DFT results

| crystal | system | method | remark | formal-charge ionic polarization [μC/cm²] |
|---|---|---|---|---|
| anatase TiO$_{2}$:Ta,Li (3 Ta and 1 Li at Ti sites, 16-formula-unit cell) | lowest-energy ordering found, stress-free Pmm2 structure, ideal anatase setting with a ≤ b | PBEsol | not checked against measurements; the cell is polar, so this may be a frozen ferroelectric's response; includes local shifts around the defects | 2.5 |